crystal, symmetry, system, theory, remark, result
tetragonal Fe1 Pt2 Ti1, "P4/mmm, no. 123", -, PBEsol, doubtful, density of electronic states g(E) within roughly 0.4 eV on either side of the Fermi level 0.554 states/eV per atom; spin polarization near EF -73.42 %; maximum site-projected spin moment 2.281 μ_B
orthorhombic Au2 Cu1, "Pnma, no. 62", -, BLYP, -, density of electronic states g(E) within roughly 0.4 eV on either side of the Fermi level 0.300 states/eV per atom
TaMnIr2, P4/mmm, -, PBEsol, doubtful: it relaxed to a cell whose proportions differ from the given one's by over 8%, density of electronic states g(E) within roughly 0.4 eV on either side of the Fermi level 0.744 states/eV per atom; spin polarization near EF -30.23 %; maximum site-projected spin moment 2.060 μ_B
TiCoSi, P31m, -, HSE06, -, density of electronic states g(E) within roughly 0.4 eV on either side of the Fermi level 0.333 states/eV per atom
trigonal Al3 Cu2 Hf3 Rh1, "P31m, no. 157", "Ag dopant on a Rh site, 1 in every 6 substituted", HSE06, -, density of electronic states g(E) within roughly 0.4 eV on either side of the Fermi level 0.434 states/eV per atom
orthorhombic Al4 Co2 Cu1 Ni1, "Pmm2, no. 25", -, HSE12s, -, density of electronic states g(E) within roughly 0.4 eV on either side of the Fermi level 0.180 states/eV per atom
monoclinic O6 Ti3 V1, "Pm, no. 6", "neutral O vacancy (site 5 of 6), 30-atom supercell", PBEsol, -, density of electronic states g(E) within roughly 0.4 eV on either side of the Fermi level 0.479 states/eV per atom; spin polarization near EF 0.58 %; net spin magnetisation per cell 0.492 μ_B; maximum site-projected spin moment 0.251 μ_B
MoSi2-type Ti2Pd, "I4/mmm, no. 139", "La dopant on a Ti site, 1 in every 18 substituted", r2SCAN, -, density of electronic states g(E) within roughly 0.4 eV on either side of the Fermi level 0.766 states/eV per atom
triclinic Ge2 S1 Se3, "P-1, no. 2", -, r²SCAN+D3(BJ), -, density of electronic states g(E) within roughly 0.4 eV on either side of the Fermi level 0.322 states/eV per atom
trigonal C3 Nb4 Ta1 V1, "P3m1, no. 156", "B dopant on a C site (next to 3 Nb and 3 V), 1 in every 12 substituted", r²SCAN+SOC, -, density of electronic states g(E) within roughly 0.4 eV on either side of the Fermi level 0.444 states/eV per atom
La2Ir2Cu, C2/m, "neutral Cu vacancy, 30-atom cell", r2SCAN, -, density of electronic states g(E) within roughly 0.4 eV on either side of the Fermi level 0.572 states/eV per atom
orthorhombic B3 C1 V3, "Cmcm, no. 63", -, HSE06, -, density of electronic states g(E) within roughly 0.4 eV on either side of the Fermi level 0.299 states/eV per atom
Ti5Ta2Nb, Fmm2, "neutral Ti vacancy (site 1 of 3), 32-atom cell", r2SCAN, -, density of electronic states g(E) within roughly 0.4 eV on either side of the Fermi level 1.354 states/eV per atom
GaAl4Se7, Pmn21, "neutral Al vacancy (site 1 of 2), 24-atom cell", PBEsol, "doubtful: the average over energy may be far from the value at the Fermi level itself, and can even change the other way", density of electronic states g(E) within roughly 0.4 eV on either side of the Fermi level 0.166 states/eV per atom
Ta2NbWS8, P-6m2, "In substituting for W, 1 in 4", rVV10, -, density of electronic states g(E) within roughly 0.4 eV on either side of the Fermi level 0.625 states/eV per atom
monoclinic Mo4 Si3 Ta1, "C2/c, no. 15", -, mBEEF, -, density of electronic states g(E) within roughly 0.4 eV on either side of the Fermi level 0.612 states/eV per atom
rhombohedral Au1 B1 Ba2 Pd6, "R-3m, no. 166", "neutral B vacancy, 40-atom supercell", mBEEF, -, density of electronic states g(E) within roughly 0.4 eV on either side of the Fermi level 0.384 states/eV per atom
tetragonal Mg1 Sn1 Ti2, "P4/mmm, no. 123", -, AM05, -, density of electronic states g(E) within roughly 0.4 eV on either side of the Fermi level 1.043 states/eV per atom
monoclinic Ge7 Si2 Sn3, "C2, no. 5", -, HSE12s, -, density of electronic states g(E) within roughly 0.4 eV on either side of the Fermi level 0.021 states/eV per atom
ZrNbTaAu2, Cmcm, -, vdW-DF3-opt1, -, density of electronic states g(E) within roughly 0.4 eV on either side of the Fermi level 0.737 states/eV per atom
orthorhombic Al5 Ge1, "Cmmm, no. 65", -, r2SCAN, -, density of electronic states g(E) within roughly 0.4 eV on either side of the Fermi level 0.382 states/eV per atom
tetragonal Mg5 Sr1 Y4, "P4/mmm, no. 123", "neutral Mg vacancy (site 3 of 3), 40-atom supercell", HSE06, -, density of electronic states g(E) within roughly 0.4 eV on either side of the Fermi level 0.834 states/eV per atom
tetragonal Cu1 Mo1 Nb2, "P4/mmm, no. 123", "neutral Mo-on-Nb antisite defect, 32-atom supercell", PBEsol, -, density of electronic states g(E) within roughly 0.4 eV on either side of the Fermi level 0.743 states/eV per atom
orthorhombic Cl1 I2 Ti1, "Ama2, no. 40", -, rVV10, -, density of electronic states g(E) within roughly 0.4 eV on either side of the Fermi level 0.933 states/eV per atom; spin polarization near EF 24.40 %; maximum site-projected spin moment 0.147 μ_B